First-principles data

According to DFT-r2SCAN, a defect pair of Si at the Al position and H at an interstitial site in zinc-blende aluminum arsenide (F$\bar{4}$3m, No. 216) (charge 0, C3v symmetry, local vibrational mode: the highest of 2, mainly a stretch of Si-H) has a change in harmonic wavenumber upon deuteration at the defect's H site of -507.9 1/cm, a harmonic H/D frequency ratio with the defect's H replaced by D of 1.395 and a ²⁸Si→³⁰Si isotope shift of the harmonic frequency for the defect's Si atom of -1.6 1/cm.
At the HISS level, a defect pair of Al on a lattice site and a monovacancy in carbon (Fd$\bar{3}$m, No. 227) (net spin 1 μB at charge -2 and 0 μB at charge -3) (remark: an unsure charge correction) shows an offset ΔQ of the potential energy curve minima for charge states -2 and -3 of 0.60 amu^½ Å and a ΔR$_{max}$ between charge states -2 and -3 of 0.09 Å.